MACE-MPA-0 (machine-learned potential) predicts that GePt<sub>4</sub>Si (space group P-6) has a lowest optical phonon at the zone centre (negative if imaginary) of -42.16 cm⁻¹.
r2SCAN predicts that CoPdSi<sub>4</sub> (space group P4/mmm) has a lowest optical phonon at the zone centre (negative if imaginary) of 149.2 cm⁻¹.
PET-OMat-S (machine-learned potential) gives AgMg<sub>6</sub>Sb (space group Amm2) a lowest optical phonon at the zone centre (negative if imaginary) of 40.48 cm⁻¹.
PBE+D3(BJ) gives platinum(IV) sulfide (space group P-3m1) (+0.8% [1-100] uniaxial strain) a lowest optical phonon at the zone centre (negative if imaginary) of 291.0 cm⁻¹.
PET-OMat-S+D3(BJ) (machine-learned potential) gives MgMnSe2 (space group Cm) a lowest optical phonon at the zone centre (negative if imaginary) of 43.92 cm⁻¹.
PET-OMat-S (machine-learned potential) predicts that SrMnTiSe4 (space group Imma) has a lowest optical phonon at the zone centre (negative if imaginary) of -81.84 cm⁻¹.
r2SCAN+rVV10 gives GeO (space group P4/nmm) a lowest optical phonon at the zone centre (negative if imaginary) of 128.6 cm⁻¹.
GFN1-xTB (tight binding) gives MoNbS<sub>3</sub>Se (space group P3m1) (remark: doubtful: it relaxed to a cell whose proportions differ from the given one's by over 8%) a lowest optical phonon at the zone centre (negative if imaginary) of 11.03 cm⁻¹.